Calculated properties

When a (100)-oriented Au2Zn2In surface (P4/mbm) (d_slab = 7.8 Å) is calculated with HSE06 hybrid DFT (remark: doubtful: it includes the strain energy of another functional's geometry), the surface energy σ is 0.70 J/m².